[PBE] Al2 In1 N4 Sc1 (space group P2/m), neutral missing scandium atom (V_Sc), vs. pure elements, 32 atoms/cell (remark: doubtful: it includes the strain energy of another functional's geometry): E_form = 7.9 eV
[PBEsol+D3(BJ)] Al3 As4 In1 (space group Cm): calculated band gap E_g = 1.2 eV